Calculated properties

Compound, Symmetry, System, Functional, Remark, "Q_Bader(Au), q = +1 [e]"
cubic ordered Mg0.25Zn0.75Se, P-43m, "Au on the Mg site, alloy with ordered site occupancies", r²SCAN, this charge state isn't settled, 0.16